Calculated properties

| Crystal | Symmetry | System | Method | Remark | Result |
|---|---|---|---|---|---|
| tungsten disilicide | I4/mmm | diffusion of interstitial C, direction of minimum diffusion coefficient: [001] | RPBE + harmonic transition-state theory on rescaled r²SCAN geometries and vibrations | not checked against measurements; most of the impurity would be trapped at vacancies, so a measured diffusivity would be lower | common logarithm of the diffusion constant in m² s⁻¹ at 100 °C -20.8; common logarithm of the diffusion constant in m² s⁻¹ at 400 °C -14.3; common logarithm of the diffusion constant in m² s⁻¹ at 800 °C -11.2; apparent activation energy of the diffusion coefficient at 400 °C 1.09 eV; log₁₀ of the diffusivity prefactor in m²/s at 400 °C -6.1 |
| zirconium diboride | P6/mmm | diffusion of interstitial Cl, along [001], the fastest diffusion direction | PBEsol + harmonic transition-state theory on rescaled r²SCAN geometries and vibrations | not checked against measurements; most of the impurity would be trapped at vacancies, so a measured diffusivity would be lower | common logarithm of the diffusion constant in m² s⁻¹ at 100 °C -19.7; common logarithm of the diffusion constant in m² s⁻¹ at 400 °C -13.7; common logarithm of the diffusion constant in m² s⁻¹ at 800 °C -10.9; apparent activation energy of the diffusion coefficient at 400 °C 1.00 eV; log₁₀ of the diffusivity prefactor in m²/s at 400 °C -6.2 |
| tantalum nitride | P-6m2 | diffusion of interstitial Cl, Cl on the N site with that N atom displaced, slowest direction, in the (001) plane | RPBE + harmonic transition-state theory on rescaled r²SCAN geometries and vibrations | not checked against measurements; the small cell strains the interstitial, raising its energy; the small cell strains the saddle, raising its energy; a lower path may have been missed; most of the impurity would be trapped at vacancies, so a measured diffusivity would be lower; reaching this path from the most stable site may cost more | common logarithm of the diffusion constant in m² s⁻¹ at 100 °C -63.3; common logarithm of the diffusion constant in m² s⁻¹ at 400 °C -38.0; common logarithm of the diffusion constant in m² s⁻¹ at 800 °C -26.3; apparent activation energy of the diffusion coefficient at 400 °C 4.20 eV; log₁₀ of the diffusivity prefactor in m²/s at 400 °C -6.6 |
| molybdenum monocarbide | P-6m2 | diffusion of interstitial F, via kick-out of C by F, along the fastest diffusion direction, [001] | RPBE + harmonic transition-state theory on rescaled r²SCAN geometries and vibrations | not checked against measurements; most of the impurity would be trapped at vacancies, so a measured diffusivity would be lower | common logarithm of the diffusion constant in m² s⁻¹ at 100 °C -39.1; common logarithm of the diffusion constant in m² s⁻¹ at 400 °C -24.6; common logarithm of the diffusion constant in m² s⁻¹ at 800 °C -17.9; apparent activation energy of the diffusion coefficient at 400 °C 2.41 eV; log₁₀ of the diffusivity prefactor in m²/s at 400 °C -6.5 |
| tantalum | P42/mnm | diffusion of interstitial S, in the (001) plane, where transport is slowest | r²SCAN+rVV10 + harmonic transition-state theory on rescaled r²SCAN geometries and vibrations | not checked against measurements | common logarithm of the diffusion constant in m² s⁻¹ at 100 °C -21.8; common logarithm of the diffusion constant in m² s⁻¹ at 400 °C -14.6; common logarithm of the diffusion constant in m² s⁻¹ at 800 °C -11.4; apparent activation energy of the diffusion coefficient at 400 °C 1.18 eV; log₁₀ of the diffusivity prefactor in m²/s at 400 °C -5.8 |
| osmium | P63/mmc | diffusion of interstitial F, in the (001) plane, where transport is slowest | RPBE + harmonic transition-state theory on rescaled r²SCAN geometries and vibrations | not checked against measurements; most of the impurity would be trapped at vacancies, so a measured diffusivity would be lower; reaching this path from the most stable site may cost more | common logarithm of the diffusion constant in m² s⁻¹ at 100 °C -22.7; common logarithm of the diffusion constant in m² s⁻¹ at 400 °C -15.4; common logarithm of the diffusion constant in m² s⁻¹ at 800 °C -12.0; apparent activation energy of the diffusion coefficient at 400 °C 1.21 eV; log₁₀ of the diffusivity prefactor in m²/s at 400 °C -6.3 |
| molybdenum disilicide | I4/mmm | diffusion of interstitial O, easiest diffusion direction, lying in (001) | PBEsol + harmonic transition-state theory on rescaled r²SCAN geometries and vibrations | not checked against measurements | common logarithm of the diffusion constant in m² s⁻¹ at 100 °C -18.4; common logarithm of the diffusion constant in m² s⁻¹ at 400 °C -12.8; common logarithm of the diffusion constant in m² s⁻¹ at 800 °C -10.2; apparent activation energy of the diffusion coefficient at 400 °C 0.93 eV; log₁₀ of the diffusivity prefactor in m²/s at 400 °C -5.8 |
| titanium monosilicide | Pnma | diffusion of interstitial Br, parallel to [010], the direction of highest diffusivity, at equilibrium Br replaces one Si and pushes it off its site | r²SCAN+rVV10 + harmonic transition-state theory on rescaled r²SCAN geometries and vibrations | not checked against measurements; the lowest interstitial has a host atom off its site, which may take a high barrier to reach; in the undisturbed crystal it would dissolve less, bind to vacancies more strongly and perhaps move faster; the small cell strains the interstitial, raising its energy; the small cell strains the saddle, raising its energy; one saddle of the network is mostly a move of host atoms, with an assumed prefactor; most of the impurity would be trapped at vacancies, so a measured diffusivity would be lower; reaching this path from the most stable site may cost more | common logarithm of the diffusion constant in m² s⁻¹ at 100 °C -27.3; common logarithm of the diffusion constant in m² s⁻¹ at 400 °C -18.3; common logarithm of the diffusion constant in m² s⁻¹ at 800 °C -14.1; apparent activation energy of the diffusion coefficient at 400 °C 1.49 eV; log₁₀ of the diffusivity prefactor in m²/s at 400 °C -7.1 |
| Ta5N6 | P63/mcm | diffusion of interstitial H, over-barrier hopping only, along [001], where diffusion is fastest | r²SCAN + harmonic transition-state theory | not checked against measurements; the real crystal is probably full of vacancies, unlike this ideal one; most of the impurity would be trapped at vacancies, so a measured diffusivity would be lower | common logarithm of the diffusion constant in m² s⁻¹ at 100 °C -28.4; common logarithm of the diffusion constant in m² s⁻¹ at 400 °C -18.3; common logarithm of the diffusion constant in m² s⁻¹ at 800 °C -13.6; apparent activation energy of the diffusion coefficient at 400 °C 1.69 eV; log₁₀ of the diffusivity prefactor in m²/s at 400 °C -5.7 |
| palladium | Fm-3m | diffusion of interstitial Br | RPBE + harmonic transition-state theory on rescaled r²SCAN geometries and vibrations | not checked against measurements; run without spin, though r2SCAN would give the crystal moments; the small cell strains the interstitial, raising its energy; the small cell strains the saddle, raising its energy; the barrier differs much at the rougher settings that chose the path; most of the impurity would be trapped at vacancies, so a measured diffusivity would be lower | common logarithm of the diffusion constant in m² s⁻¹ at 100 °C -11.2; common logarithm of the diffusion constant in m² s⁻¹ at 400 °C -8.8; common logarithm of the diffusion constant in m² s⁻¹ at 800 °C -7.7; apparent activation energy of the diffusion coefficient at 400 °C 0.40 eV; log₁₀ of the diffusivity prefactor in m²/s at 400 °C -5.8 |
| diniobium nitride | P-31m | diffusion of interstitial Cl, stable site: Cl in place of N, N pushed out, slowest path, the [001] direction | RPBE + harmonic transition-state theory on rescaled r²SCAN geometries and vibrations | not checked against measurements; the lowest interstitial has a host atom off its site, which may take a high barrier to reach; in the undisturbed crystal it would dissolve less, bind to vacancies more strongly and perhaps move faster; the small cell strains the saddle, raising its energy; most of the impurity would be trapped at vacancies, so a measured diffusivity would be lower; reaching this path from the most stable site may cost more | common logarithm of the diffusion constant in m² s⁻¹ at 100 °C -41.1; common logarithm of the diffusion constant in m² s⁻¹ at 400 °C -25.8; common logarithm of the diffusion constant in m² s⁻¹ at 800 °C -18.7; apparent activation energy of the diffusion coefficient at 400 °C 2.54 eV; log₁₀ of the diffusivity prefactor in m²/s at 400 °C -6.7 |
| additional Cl atom in a-TaC | - | averaged over the simulated samples, no tunneling contribution | r²SCAN + harmonic transition-state theory | not checked against measurements; a site's energy may be too low, if the glass itself settled; a most stable site has a host atom moved to another place, and a lower one may have been missed; an unconverged hop may be higher; mostly host atoms move at a saddle, so the prefactor is poor; leaves out a cell with no converged saddle; for H in metallic glasses such barriers are mostly above the measured ones; a learned potential made the glass; may be off by several orders of magnitude | log10 diff. coeff. (m²/s) at 25 °C -73.4; log10 diff. coeff. (m²/s) at 100 °C -60.1; log10 diff. coeff. (m²/s) at 400 °C -36.6 |
| tungsten mononitride | Pm-3m | diffusion of interstitial B | RPBE + harmonic transition-state theory on rescaled r²SCAN geometries and vibrations | not checked against measurements; a lower path may have been missed | common logarithm of the diffusion constant in m² s⁻¹ at 100 °C -74.2; common logarithm of the diffusion constant in m² s⁻¹ at 400 °C -43.3; common logarithm of the diffusion constant in m² s⁻¹ at 800 °C -28.9; apparent activation energy of the diffusion coefficient at 400 °C 5.15 eV; log₁₀ of the diffusivity prefactor in m²/s at 400 °C -4.8 |
| IrSi | Pnma | F migration by the interstitial mechanism, at rest F takes a site of Si and pushes that atom out, in the slowest direction, along [001] | PBEsol + harmonic transition-state theory on rescaled r²SCAN geometries and vibrations | not checked against measurements; the barrier along one axis is at rougher settings; one hop wasn't confirmed by a DFT saddle, so a barrier may be higher; most of the impurity would be trapped at vacancies, so a measured diffusivity would be lower | common logarithm of the diffusion constant in m² s⁻¹ at 100 °C -22.7; common logarithm of the diffusion constant in m² s⁻¹ at 400 °C -15.2; common logarithm of the diffusion constant in m² s⁻¹ at 800 °C -11.8; apparent activation energy of the diffusion coefficient at 400 °C 1.24 eV; log₁₀ of the diffusivity prefactor in m²/s at 400 °C -5.9 |
| niobium carbide | Fm-3m | diffusion of interstitial B | r²SCAN+rVV10 + harmonic transition-state theory on rescaled r²SCAN geometries and vibrations | not checked against measurements; most of the impurity would be trapped at vacancies, so a measured diffusivity would be lower | common logarithm of the diffusion constant in m² s⁻¹ at 100 °C -24.0; common logarithm of the diffusion constant in m² s⁻¹ at 400 °C -16.4; common logarithm of the diffusion constant in m² s⁻¹ at 800 °C -12.8; apparent activation energy of the diffusion coefficient at 400 °C 1.27 eV; log₁₀ of the diffusivity prefactor in m²/s at 400 °C -6.9 |
| additional C atom in a-Ta2N | - | averaged over the simulated samples, no tunneling contribution | r²SCAN + harmonic transition-state theory | not checked against measurements; a most stable site has a host atom moved to another place, and a lower one may have been missed; an unconverged hop may be higher; for H in metallic glasses such barriers are mostly above the measured ones; a learned potential made the glass; may be off by several orders of magnitude | log10 diff. coeff. (m²/s) at 25 °C -52.8; log10 diff. coeff. (m²/s) at 100 °C -43.5; log10 diff. coeff. (m²/s) at 400 °C -27.0 |